Calculated properties

CdB12H12 [Cc] by r2SCAN+rVV10 -> cadmium electric field gradient (V_zz) 9.80 ×10²¹ V/m², η of the EFG at Cd 0.16
MnCoRuSn [F-43m] by DFT-r2SCAN -> ⟨V_Bader⟩(Mn) 11.0 Å^3, ⟨V_Bader⟩(Co) 12.8 Å^3, ⟨V_Bader⟩(Ru) 18.1 Å^3, ⟨V_Bader⟩(Sn) 16.0 Å^3